Computed values

Formula; Space group; Method; Remark; Mixing energy relative to GeSi2N4 and HfSi2N4 in the Pm structure [meV per atom]
HfGeSi4N8; Pm; r²SCAN0; doubtful: it includes the strain energy of another functional's geometry; 22.16